Computed values

formula & symmetry & case & functional & remark & result & experimental value \\
\hline
ZnO2 & Pa-3 & Zr substituting for Zn, 1 in 16 & DFT-r2SCAN & - & lattice constant a 4.903 Å; mean distance from the doped site to its 6 nearest neighbours 2.110 Å; change in volume per atom 1.903 % & - \\
Zr4TiIn3(100) surface & I4/mmm & 10.8-Å-thick slab & DFT-PBEsol & - & density of states within about 0.2 eV of the Fermi level 1.030 states/eV per atom & - \\
Ca6S5 & C2/m & neutral hydrogen interstitial, 33-atom simulation cell, S-rich chemical potentials & DFT-PBEsol & - & defect formation energy -0.78 eV & - \\
strontium metatantalate (SrTa2O6) & P-31m & (11-20) facet, 10.6-Å-thick slab & DFT-HSE06 & - & calculated smallest direct gap 5.896 eV & bulk SrTa2O6 (orthorhombic, Pnma): band gap 4.4 eV \\
YPdAu4 & R3m & Cd substituting for Au (6-fold site), 25% Cd & DFT-r2SCAN & - & density of states within about 0.4 eV of the Fermi level 0.401 states/eV per atom & - \\
KAcSeTe(11-20) surface & R3m & 7.0-Å-thick slab & DFT-HSE06 & - & calculated band gap 2.26 eV & - \\
YNi4GaAl2(11-20) surface & R-3m & 8.0-Å-thick slab & HISS & - & calculated band gap 0.00 eV & - \\
HfNb5Mn4Ru2 & Imm2 & middle pair & DFT-HSE06 & doubtful: it includes the strain energy of another functional's geometry & interaction energy of the pair (negative for attraction) -0.212 eV & - \\
HfNb2Si2 & - & thin film exposing the (100) face, roughly 10 angstroms thick, using the ordered phase's crystallographic axes, outermost niobium atoms replaced by titanium & vdW-DF-cx & - & density of states within about 0.2 eV of the Fermi level 0.757 states/eV per atom; spin polarisation near the Fermi level -1.22 %; largest spin moment on one atom 0.239 μB & - \\
Mg7TiH16 & Fm-3m & - & r²SCAN+SOC & - & density of states within about 0.4 eV of the Fermi level 0.054 states/eV per atom; largest spin moment on one atom 1.176 μB; largest orbital moment on one atom, in size 0.010 μB & - \\
Pd4CuNiIn6 & I4/mmm & - & DFT (LDA) & - & density of states within about 0.4 eV of the Fermi level 0.323 states/eV per atom & - \\
Nb4WCr3N4 & P4mm & - & DFT-r2SCAN & - & density of states within about 0.4 eV of the Fermi level 0.340 states/eV per atom & - \\
SrPdO3 & Cmcm & - & DFT-r2SCAN & - & energy of formation -1.65 eV/atom & - \\
Be4SbAsN6 & Cm & - & PET-OMat-S (machine-learned potential) & - & transverse speed of sound in a polycrystal 5.218 km/s; elastic Debye temperature 814.0 K & - \\
M-terbium tantalate & - & - & DFT-r2SCAN & - & energy of formation -3.51 eV/atom & - \\
Cs4IrO4 & C2/m & (010) surface, 10.0 Å film & DFT-r2SCAN & - & largest spin moment on one atom 1.657 μB & - \\
Cs3Ag2Cl3Br2(100) surface & I4/mmm & 5.1-Å-thick slab & BEEF-vdW & - & ionization energy 5.67 eV & - \\
hexagonal barium bromide(10-10) surface & - & 21.9-Å-thick slab & vdW-DF-cx & doubtful: it includes the strain energy of another functional's geometry & surface energy 0.39 J/m2 & - \\
Ba2Sr3Pd & Immm & (100) surface, 11.0 Å film & DFT-HSE06 & - & work function 2.52 eV & - \\
Hf4AlP(101) surface & P4/mcc & 4.1-Å-thick slab & DFT-PBEsol & - & work function 3.89 eV & - \\
strontium digermanide (SrGe2) & R-3m & (11-20) facet, 8.2-Å-thick slab & DFT-HSE06 & - & electron affinity 3.16 eV & - \\
Ag7Al & P-1 & neutral H interstitial, 24-atom cell & r²SCAN+D3(BJ) & - & density of states within about 0.4 eV of the Fermi level 0.243 states/eV per atom & - \\
KHgS & C2/m & - & r²SCAN+rVV10 & doubtful: it includes the strain energy of another functional's geometry & energy of formation -0.81 eV/atom & - \\
IrCo9 & P-6m2 & palladium dopant on a cobalt site (site 1 of 5), with 11.1% palladium & HISS & doubtful: the run may have ended in a false, metastable or unconverged electronic or spin state & density of states within about 0.4 eV of the Fermi level 0.202 states/eV per atom; spin polarisation near the Fermi level 8.56 %; net spin moment of the cell 18.08 μB; largest spin moment on one atom 2.392 μB & - \\
Bi2Se2Te & R3m & 2D sheet, 1-layer-thick film & r²SCAN+D4 & - & cleavage energy 0.26 J/m2 & - \\
ordered In0.5Ga0.5S & Cm & 2D sheet, 1-layer-thick film & HSE06+D3 & doubtful & ionization energy 6.03 eV & - \\
SrI2 & R-3m & sheet, 2 layers & mBEEF & - & hole mass (harmonic mean over directions) 4.505 m_e & - \\
Ni3Fe3Cu2 & Cmmm & - & WC & doubtful: it includes the strain energy of another functional's geometry & energy of formation 0.04 eV/atom & - \\
ordered Ga0.875Al0.125P0.875As0.125 & Cm & neutral phosphorus on the gallium site (site 3 of 7), 32 atoms per supercell, pure elements as reference & DFT (LDA) & doubtful: it includes the strain energy of another functional's geometry & defect formation energy 2.45 eV & - \\
SnSi3C2Ge2 & Fmm2 & neutral Si vacancy (site 1 of 2), 32-atom cell & DFT-r2SCAN & doubtful: the cells may differ in a second way, such as a distortion that only some of them made, so their differences needn't come from the stated change & density of states within about 0.4 eV of the Fermi level 0.210 states/eV per atom & - \\
chalcopyrite CuGaS2 & I-42d & Sn substituting for Ga, 1 in 8 & SevenNet-l3i5 (machine-learned potential) & - & substitution energy 1.30 eV & - \\
Zr3GaO & Cmcm & - & HSEsol+SOC & - & calculated band gap 0.00 eV & - \\